PBEsol predicts that Al₄MnRh₂ (R-3m, no. 166) has a magnetization M of 0.4 μB/atom. PBEsol gives Ba₂F₆FePb (P4/mmm, no. 123) a magnetization M of 0.3 μB/atom. BEEF-vdW gives CoIrRu₄ (P3m1, no. 156) (uniaxial strain ε = -2.4% along [11-20]) a magnetization M of 0.2 μB/atom. sX-LDA gives HfMoO₈TiZr (P222, no. 16) (uniaxial ε_[010] = +1.6%, ε_⊥ = 0) a magnetization M of 0.2 μB/atom.